1. a Ga dangling bond (backed by three N) near the interface of SiO2 on GaN(1-100), 0.7 Å into the GaN from interface 2, total charge 0, reaction: Ga• + HF → Ga-F + H: RPBE (remark: one path at one site in one model; an end point may not be fully relaxed; more than one step, with one saddle converged; not checked against measurements) ETS − E(DB⁰) − E(HF, gas) 1.98 eV
2. C adatom sitting over a second-layer C, with a dangling bond and three Si back-bonds, near the SiO2 interface on polar 4H-SiC faces, 0.5 Å into the amorphous SiO2 from interface 1, the Si face, (0001), of 4H-SiC against SiO2, total charge 0, reaction: C• + HF → C-F + H: HSE06 (remark: one path at one site in one model; a route with other bond changes is lower; the released atom ends up bonded, not free; an end point may not be fully relaxed; more than one step, with one saddle converged; not checked against measurements) ETS − E(DB⁰) − E(HF, gas) 1.44 eV